{"compound": "SiGe3", "space_group": "P3m1", "method": "GFN1-xTB (tight binding)", "energy of mixing from Si and Ge in the P63/mmc structure [meV/atom]": -32.04}